r2SCAN predicts that Ti₃TaNb₂W₃Al₃ [Imm2, #44] ((001)-plane biaxial strain: +1%) has a strain energy of 1.847 meV/atom and a mean in-plane normal stress in the tension-positive convention of 1.848 GPa.